{"compound": "Sr2AlPaO6", "space_group": "P21/c", "method": "r2SCAN", "E above hull [meV/atom]": 39, "cohesion energy [eV atom⁻¹]": 6.54, "mass density [g cm⁻³]": 6.61, "formation energy with SOC [eV atom⁻¹]": -3.488}